crystal & case & method & remark & result \\
\hline
a-SiO$_2$ with a surface Si-CH$_3$ concentration of 4.1 × 10¹⁴ cm⁻² & etch step (*O)3Si(CH3) + HF(g) + HF(g) → (*O)3SiF + CH4(g) + HF(g) (HF replacing CH3, with a second HF as the proton's relay), four-coordinate Si site, Si-O = 1.62/1.64/1.67 Å and Si-C = 1.85 Å in the initial state, 1.85 Å bond dissociates, 1.45 nm² periodic cell & HSE06-D3(BJ)//r2SCAN+rVV10 with a CCSD(T) cluster correction & not checked against measurements; one patch of a glass that a learned potential made; one site of one small amorphous model & E$_{coads}$ (both molecules before reaction, negative when bound) -0.77 eV \\
Si(100)-(2×1), with one H on each dimer atom & etch step (*Si)2(*SiH)SiF + HF(g) + NH3(g) → (*Si)2SiF2 + *SiH2 + NH3(g) (HF breaking the Si-Si dimer bond, with NH3 as the proton's relay), 1.18 nm² cell & r2SCAN+rVV10 & not checked against measurements & E$_{coads}$ of both molecules before reaction (negative if bound) -1.02 eV; energy of reaction between the separated reactants and the separated products -1.59 eV; reaction energy before product desorption, relative to the separated reactants -1.79 eV; E$_{des}$(product) 0.20 eV \\